{"formula": "tetragonal (P42/nmc) phase of HfO2 doped with Tb on 6.25% of cation sites, with 1.56% of the O sites vacant for charge compensation", "case": "stress-free, one quasi-random Hf30Tb2O63 cell", "xc": "HSE06 on r2SCAN+rVV10 geometries", "remark": "the same calculation in r2SCAN+rVV10 missed its lab check", "energy relative to the polar orthorhombic Pca2_1 phase [meV per formula unit]": 38.0}
{"formula": "antipolar orthorhombic HfO2 (space group Pbca) in which lanthanum and yttrium substitute for 3.12% and 3.12% of the cations, respectively, and 1.56% of the oxygen sites are left empty to compensate", "case": "stress-free, one quasi-random Hf30LaYO63 cell", "xc": "HSE06 on r2SCAN+rVV10 geometries", "remark": "not checked against measurements", "energy relative to the polar orthorhombic Pca2_1 phase [meV per formula unit]": -12.5}
{"formula": "Sc+P co-substituted Hf0.5Zr0.5O2 with the tetragonal P42/nmc structure (cation-site fractions: 3.12% Sc, 3.12% P)", "case": "stress-free, one quasi-random Hf15Zr15ScPO64 cell", "xc": "r²SCAN", "remark": "the same calculation in r2SCAN+rVV10 missed its lab check", "energy relative to the polar orthorhombic Pca2_1 phase [meV per formula unit]": -14.2}
{"formula": "Hf0.75Zr0.25O2 + 3.12 at.% Si (cation basis), orthorhombic Pbca, antipolar", "case": "stress-free, one quasi-random Hf23Zr8SiO64 cell", "xc": "r2SCAN+rVV10", "remark": "not checked against measurements", "energy relative to the polar orthorhombic Pca2_1 phase [meV per formula unit]": -6.7}
{"formula": "t-ZrO2 (P42/nmc) with 12.5% Al on cation sites, compensating O vacancies on 3.12% of O sites, and the dopants clustered on neighbouring sites", "case": "stress-free, Zr28Al4O62 cell", "xc": "LDA", "remark": "the same calculation in r2SCAN+rVV10 missed its lab check", "energy relative to the polar orthorhombic Pca2_1 phase [meV per formula unit]": -17.3}
{"formula": "monoclinic (P21/c) HfO2 with S on 1.56% of the anion sites", "case": "stress-free, Hf32O63S cell", "xc": "r2SCAN+rVV10", "remark": "not checked against measurements", "energy relative to the polar orthorhombic Pca2_1 phase [meV per formula unit]": -46.7}
{"formula": "ZrO2:Pr (12.5 cat%) in the monoclinic P21/c phase with compensating V_O on 3.12% of sites", "case": "stress-free, one quasi-random Zr28Pr4O62 cell", "xc": "r²SCAN", "remark": "not checked against measurements; the polar phase is strongly distorted", "energy relative to the polar orthorhombic Pca2_1 phase [meV per formula unit]": -11.0}
{"formula": "HfO2:Ba,W (6.25 and 6.25 cat%, respectively) in the monoclinic P21/c phase", "case": "stress-free, one quasi-random Hf28Ba2W2O64 cell", "xc": "r²SCAN", "remark": "not checked against measurements", "energy relative to the polar orthorhombic Pca2_1 phase [meV per formula unit]": -41.4}
{"formula": "monoclinic (P21/c) Hf0.25Zr0.75O2 with Al on 6.25% of the cation sites and compensating vacancies on 1.56% of the O sites", "case": "stress-free, one quasi-random Zr23Hf7Al2O63 cell", "xc": "LDA", "remark": "not checked against measurements", "energy relative to the polar orthorhombic Pca2_1 phase [meV per formula unit]": -34.4}
{"formula": "tetragonal (P42/nmc) HfO2 with Y on 12.5% of the cation sites and Mo on 6.25% of the cation sites", "case": "stress-free, one quasi-random Hf26Y4Mo2O64 cell", "xc": "GGA-PBEsol", "remark": "the same calculation in r2SCAN+rVV10 missed its lab check; the tetragonal cell is distorted, and is tetragonal only on average", "energy relative to the polar orthorhombic Pca2_1 phase [meV per formula unit]": -3.9}
{"formula": "dual cation-doped m-Hf0.5Zr0.5O2 (P21/c) with Al on 3.12% and Gd on 3.12% of cation sites and charge-compensating vacancies on 1.56% of O sites", "case": "stress-free, one quasi-random Hf15Zr15AlGdO63 cell", "xc": "HSE06 on r2SCAN+rVV10 geometries", "remark": "not checked against measurements", "energy relative to the polar orthorhombic Pca2_1 phase [meV per formula unit]": -57.5}
{"formula": "Hf0.25Zr0.75O2 + 3.12 at.% Ti (cation basis), orthorhombic Pbca, antipolar", "case": "stress-free, one quasi-random Zr24Hf7TiO64 cell", "xc": "r²SCAN", "remark": "not checked against measurements", "energy relative to the polar orthorhombic Pca2_1 phase [meV per formula unit]": -9.2}
{"formula": "antipolar Pbca polymorph of HfO2 containing 6.25% yttrium in its cation sublattice and 3.12% hydrogen in its anion sublattice", "case": "stress-free, one quasi-random Hf30Y2O62H2 cell", "xc": "LDA", "remark": "not checked against measurements", "energy relative to the polar orthorhombic Pca2_1 phase [meV per formula unit]": -14.8}
{"formula": "tetragonal (P42/nmc) ZrO2:La,F with La at a cation-site fraction of 6.25% and F at an anion-site fraction of 3.12%", "case": "stress-free, one quasi-random Zr30La2O62F2 cell", "xc": "LDA", "remark": "the same calculation in r2SCAN+rVV10 missed its lab check", "energy relative to the polar orthorhombic Pca2_1 phase [meV per formula unit]": 0.8}
{"formula": "antipolar orthorhombic (Pbca) ZrO2 with Sc on 12.5% of the cation sites and W on 6.25% of the cation sites", "case": "stress-free, one quasi-random Zr26Sc4W2O64 cell", "xc": "r²SCAN", "remark": "not checked against measurements", "energy relative to the polar orthorhombic Pca2_1 phase [meV per formula unit]": -2.3}
{"formula": "antipolar orthorhombic (Pbca) HfO2 with Sc on 6.25% of the cation sites and V on 6.25% of the cation sites", "case": "stress-free, one quasi-random Hf28Sc2V2O64 cell", "xc": "GGA-PBEsol", "remark": "not checked against measurements", "energy relative to the polar orthorhombic Pca2_1 phase [meV per formula unit]": -7.7}